At the HSE03 level, K5LiSbAs in R3m shows an energy of mixing from K5LiSb2 and K5LiAs2 in the R-3m structure of 3.209 meV/atom.